{"formula": "Mg₂Zn₂CdSe₄Te", "sg": "Cm", "case": "R3m order with 40% unlike pairs", "xc": "HSE06", "remark": "doubtful: it includes the strain energy of another functional's geometry", "total energy with respect to the Cm configuration with 47% unlike-atom pairs [meV atom⁻¹]": 5.034}